First-principles data

1. rutile TiO2 with 1 S for O in 8 formula units, stress-free, space group Cm: r2SCAN+rVV10 (remark: not checked against measurements) ⟨Ti–X⟩ bond length 1.945 Å, min. Ti bond length 1.823 Å, effective co-ordination number of titanium 5.2, greatest distance of any Ti atom from its ideal site 0.34 Å, greatest distance of any O atom from its ideal site 0.16 Å, greatest distance of any S atom from its ideal site 0.12 Å
2. amorphous TaC: r²SCAN (remark: not checked against measurements; a learned potential made the glass) density 13.17 g/cm³, rough bulk modulus 240 GPa
3. dissociative electron capture by gaseous BiF₂ to give BiF + F⁻: CCSD(T)//ωB97X-D3(BJ) (remark: not checked against measurements) 0 K thermochemical threshold energy 0.44 eV
4. the reaction SiN(CH3)2* + H* → HN(CH3)2* + Si* on Si-terminated NiSi2(111): harmonic transition-state theory on rev-vdW-DF2 (remark: this method missed its lab check on barriers; the saddle is only one stage's, and another may be higher; DFT didn't follow the whole path) base-10 logarithm of the per-site forward rate constant in s⁻¹ at 200 °C and unit coverages 4.3, base-10 logarithm of the per-site forward rate constant in s⁻¹ at 300 °C and unit coverages 6.0, base-10 logarithm of the per-site forward rate constant in s⁻¹ at 400 °C and unit coverages 7.2, log10 of the reverse rate constant in s⁻¹ at 300 °C, per site at unit coverages 6.7
5. the reaction CH2N* → HCN* + H* on Cu(111): RPBE//rev-vdW-DF2 forward barrier Ea,fwd, referenced to the adsorbed reactant 1.19 eV
6. HfO₂/SiO₂/(001) Si heterostructure, Si atom (bonded to 3 O at 1.63 to 1.65 Å and 1 Si at 2.41 Å; 1.3 Å from the defect's centre; 2.7 Å into the amorphous SiO2 from the Si/SiO2 interface at the channel's upper face) at an O vacancy (charge 0; 2.7 Å into the amorphous SiO2 from the SiO2/HfO2 interface nearest the channel's upper face) in a stack: r2SCAN ΔSCF on HSE06 geometries (remark: atoms' shifts narrowly missed their lab check; one small model of the interface; the frozen core made Si's shifts 12% too large in test molecules; includes this model's interface dipole) Si 2p binding energy shift with respect to the average in the interior of defect-free silicon 3.20 eV
7. non-crystalline Al₂SiO₅, one H2 molecule, lowest-energy interstitial site of one cell, centre 2.48 Å from the nearest pristine host atom, shortest contact with the host H···O 2.30 Å: r2SCAN+rVV10 (remark: not checked against measurements; a learned potential made the glass; bonds of the glass change; counted from a lower form of the glass) E_sol (vs. free gas, < 0 if bound) 0.02 eV, ZPE correction to the solution energy 0.12 eV
8. HI adsorbed on Ir(111), with a quarter layer of O in fcc hollows (2×2), coverage 0.98 per nm², reacted: split into I (on Ir) and H (on O), 1 I-H bond opened: vdW-DF2 (remark: not checked against measurements; other products may be lower) reactive adsorption energy relative to the gas-phase molecule (negative = exothermic) -1.21 eV
9. dissociation of adsorbed CNH into adsorbed CN and adsorbed H on the Ru/Si-terminated (110) surface of CsCl-type RuSi: r2SCAN+rVV10//rev-vdW-DF2 (remark: not checked against measurements) reaction energy at infinite separation of the adsorbed species 0.44 eV
10. monoclinic HfO₂, point defect Ni_Hf, overall spin moment 2 μB when the defect charge is -2, 1 μB when it is -3: HISS (remark: a lower electronic state was found; the carrier changes its orbital on the way; one vibration describes it poorly; such barriers missed their lab check, and real ones can be far lower) classical barrier to electron trapping by the defect in charge state -2, from configuration-coordinate curves 0.29 eV, ΔEb for e⁻ capture (Marcus), initial charge state -2 0.18 eV
11. the reaction MoO2* → MoO* + O* on Si-terminated tetragonal MoSi2(112) precovered with 12.1 O per nm², 1.24 nm² cell: harmonic transition-state theory on r2SCAN+rVV10//rev-vdW-DF2 (remark: the same calculation in rev-vdW-DF2 missed its lab check on clean surfaces' barriers; the surface itself rearranges; the layer rearranges into a higher form than its reference, and a lower one may exist; an adsorbed atom has sunk below the surface; the layer has a lower arrangement that the search missed; may include a further rebuilding of the surface; the products may have a lower form, or attract) log10 of the reverse rate constant in s⁻¹ at 300 °C, per site at unit coverages 3.4
12. (101) face of alpha-cristobalite SiO₂ carrying 4.9 hydroxyls per square nanometre as single silanols, Hf atom (in C13H17Hf; bonded to 11 C, and to O of the surface) of the adsorbed product of the step O-H* + Hf(MeCp)2Me(OMe) → O-Hf(MeCp)2Me* + MeOH, at a coverage of 0.61/nm²: HSE06 ΔSCF on r2SCAN+rVV10 geometries (remark: its lab check passed, but had no case like this; its calibration, in a metal, may not carry over; the product may have lower forms; less sure for a transition metal in a compound) Hf 4f7/2 core-electron binding energy (CEBE) from the adsorbate-free substrate's vacuum level on a scale anchored to one measured line 21.20 eV
13. amorphous InGaZnO4, In atom (neighbours O at 2.08, 2.14, 2.18, 2.19 and 2.27 Å; H at 1.90 Å; nearest metal Ga at 2.98 Å; 1.9 Å from the defect) at an O vacancy holding two H (charge 0; as two H on metals; the missing O was bonded to 3 In and 1 Zn; nearest metals In at 1.8 Å, Zn at 2.0 Å, In at 2.2 Å, In at 2.6 Å and Ga at 3.5 Å): LAK on r2SCAN geometries (remark: such values missed their lab check, which had only other elements; a learned potential made the glass; includes a lasting rearrangement of the glass) quadrupole coupling constant C_Q of ¹¹⁵In -151 MHz, quadrupolar asymmetry 0.64
14. shorted FeCAP made of (001)-oriented Pca21 Hf₀.₅Zr₀.₅O₂ and W(110) electrodes, 8 cation planes, ordered cation sublattice, film's in-plane lattice imposed on bcc W, abrupt monodomain model, top interface with Al on all outermost cation sites and a deficit of 1/2 O per such site, P (from cubic fluorite) pointing away from the bottom interface: r2SCAN+rVV10 (remark: not checked against measurements) zero-field Pz of the mid-film structure (cubic fluorite reference) 55.0 μC cm⁻², electric displacement field at the center of the film 54.7 μC cm⁻², out-of-plane lattice strain in the center of the film relative to bulk under the same in-plane strain -0.1 %, mean out-of-plane polar cation–anion displacement δz in the bulk crystal 0.29 Å
15. 4H-SiC, point defect Zn_Si, energetically preferred configuration in each charge state: r²SCAN (remark: not checked against measurements) charge-state -2 relaxation volume, Fermi level pinned to the valence band edge 5.5 Å3, defect relaxation volume in charge state -2 at EF = E_CBM 4.8 Å3, ∂E^f/∂ε_biax, (001) plane, tensile ε > 0, q = -2, EF = VBM -76 meV/%, dE^f/dε under [100] uniaxial tension, charge state -2, EF = EV -30 meV/%
16. cubic Y₂O₃, N_O–V_O pair, charge +1, atom: O with 4 Y at 2.23 to 2.40 Å, 2.8 Å from the defect: PBEsol ΔSCF on r2SCAN geometries (remark: such values missed their lab check) change in oxygen 1s binding energy from its perfect-crystal value 0.48 eV